| Compound | System | Functional | O–Si separation averaged over 2 neighbours of the defect's oxygen atom (64-site supercell, single-k-point sampling) [Å] | Total spin magnetic moment [μ_B] |
|---|---|---|---|---|
| Si | O_{Si} defect, defect charge 0, point group C2v | r2SCAN | 1.694 | 0 |